Ca2Cu3Ga6 (#167) by r²SCAN, for the best-conducting or the mean polarisation (remark: above a zero of ε1 at 0.66 eV that is too damped to count) => Epl of the lowest plasmon mode (best-conducting or average polarization) 13.82 eV
MgMo2O4 (#227) by r²SCAN+U, with HSE06's ε∞ => maximum phonon frequency ω_max at Γ (with NAC) 651 1/cm, highest principal index of refraction 2.22
Pu2Si3 (#63) by r2SCAN => B0 88 GPa
Mn3Fe3Ga2 (#115) by r2SCAN => volume per atom 13 Å³/atom
Ag2HgGeO4 (Fmm2), (011) surface by r2SCAN => surface formation energy 0.6 J/m^2
La2(CN2)3 (#12) by HSE06 => volume per atom 15 Å³/atom
ZrVF6 (#225) by HSE06 => calculated smallest direct band-gap energy Eg,dir 3.29 eV
ordered MgSe0.8S0.2 (#71) by r2SCAN => B0 69 GPa
ordered CdSn0.5Ge0.5N2 (#31) by r2SCAN => formation enthalpy 0.0 eV/atom
ordered CuGaTe0.5S1.5 (#5), gap: HSE06, wavelength: 589, thickness: 500 by r²SCAN+rVV10 with independent particles and HSE06's gap => spread of the absorption onset energy E_onset between polarisations 0.20 eV, optical absorption coefficient α at 589 nm 2.91 per μm, maximum theoretical power conversion efficiency (PCE) of a solar absorber layer 500 nm thick 23.4 %, ion-clamped dielectric constant within the independent-particle approximation (IPA) 7.63
SrGa2O4 (#62) by HSE06 => calculated energy gap 4.7 eV; vs expt.: SrGa2O4 (phase not stated): optical gap 4.7 eV (optical absorption)
K4ThO4 (#2), (011) surface plane by r2SCAN => ionization potential 2.4 eV
MoTe2 (P63/mmc) by r²SCAN+rVV10 => lattice contribution to the thermal conductivity at 300 K, maximized over direction (Boltzmann equation, r2SCAN functional) 26.17 W m⁻¹ K⁻¹
Ca3Ga3TaSi2O14 (#150) by harmonic phonons in HSE06 (as a correction to r²SCAN's) => HSE06 hybrid-functional frequency of the top Gamma-point mode excluding the LO shift 1007 1/cm, wavenumber of the largest imaginary mode at the HSE06 level (written as negative, 0 if absent) -31 1/cm, minimum Γ-point optical mode frequency with the HSE06 hybrid functional (imaginary modes negative) 48 1/cm, lowest phonon frequency at cell-doubling wavevectors (HSE06, negative if imaginary) -25 1/cm, HSE06 maximum phonon frequency ω_max 1052 1/cm
PmMgIn2 (#123) by r²SCAN+rVV10 => formation enthalpy -0.5 eV/atom
Ba4HgO (#63) by rev-vdW-DF2 => net magnetization 0.0 Bohr magnetons per atom
TlBr2 (Pnna) by AMSET without the carriers' screening of phonons (r²SCAN's bands fitted to HSE06's, with spin-orbit coupling) => hole mobility at 600 K (AMSET) 0.0 cm2/V·s, AMSET-calculated p-type power factor maximized over carrier concentration at 600 K 0.3 μW/(cm K²), AMSET thermopower at 600 K for 10¹⁹ cm⁻³ hole doping 545 μV K⁻¹, p-type zT_max at 600 K for an assumed κ_lat 0.02, AMSET hole mobility along the second-best axis at 600 K 0.0 cm2/V·s, Fröhlich scattering rate for holes in the pristine material at 600 K 2030.0 per ps
CaMg3Zn (#11) by phonons alone in r²SCAN, at 300 K => r2SCAN electron mean free path at 300 K, including any spin-orbit correction 12.1 nm, intrinsic (phonon-limited) resistivity ρ at 300 K 13.43 micro-ohm cm
wolframite InTaO4 by MPB, on r²SCAN with the gap of HSE06 => short-wavelength limit of anomalous group-velocity dispersion in a waveguide 578 nm
Hf3AlC4 (#221) by r2SCAN => net magnetization 0.0 Bohr magnetons per atom
TiW7 (P4/mmm) by optB86b-vdW => net magnetization 0.0 Bohr magnetons per atom
ordered In0.75Al0.25Bi (#215) by r2SCAN => volume per atom 37 Å³/atom
VB2O4 (#15), temperature: 300, mass of: V, mass: 300.0 by Boltzmann equation in r²SCAN+U, with V's mass set to 300 => mean phonon Γ/ω at 300 K (r2SCAN+U BTE, atomic mass of one species altered) 0.49 %, κC/(κP + κC) at T = 300 K (phonon BTE, r2SCAN+U, mass substitution on one element) 0.67 %, four-phonon scattering fraction for heat-carrying phonons at 300 K (BTE, r2SCAN+U, one element's mass changed) 4.4 %, phonon mean free path at 50% cumulative lattice thermal conductivity at 300 K (BTE, r2SCAN+U, one element's mass changed) 330.5 nm
Sc2TeS2 (#70) by r2SCAN => B0 57 GPa